[LDA] Ge1 Mg1 O4 Rb2 [I-4]: B0 = 68 GPa
[PET-OMat-S (machine-learned potential)] C1 Si1 [Imm2], -1.6% isotropic strain within the (100) plane: energy relative to the unstrained structure = 9.258 meV per atom, mean in-plane stress σ∥ (positive = tensile) = -8.528 GPa
[HSE] Ca1 Pt2 Y1 [P4/mmm]: mean atomic volume = 21.4 Å³ per atom
[r²SCAN] Ca1 F6 He2 Ti1 [Fm-3m], in the CaHe2ZrF6 lattice: static k value = 8.1
[r2SCAN+rVV10] Pb3O4 [Pbam], +3% uniaxial strain along [010]: calculated minimum vertical band gap = 1.906 eV
[r²SCAN] As1 Mn2 [P4/nmm], [100] axis strained uniaxially by +2%: electronic density of states near the Fermi level (within about 0.2 eV) = 0.522 states/eV per atom, spin polarisation of the electronic states near the Fermi level = -11.39 %, maximum local spin moment = 4.027 μB; vs lab value: unstrained As1 Mn2 (tetragonal, P4/nmm): ordered moment 3.5 μB (for Mn, 290 K, Mn II site)
[PET-OMat-S (machine-learned potential)] GaSc2BP4 [Pm]: Voigt–Reuss–Hill shear modulus = 41.19 GPa, modulus of elasticity (Hill average) = 104.1 GPa, polycrystalline Poisson's ratio ν (Hill average) = 0.264, aggregate compressional wave velocity VP = 6.049 km/s, transverse wave speed cT in a polycrystalline solid = 3.426 km/s, Debye temperature from elastic wave velocities = 437.6 K
[vdW-DF2] Al2 Ga1 Pd1 Sr2 [P-6m2]: mean atomic volume = 27.8 Å³ per atom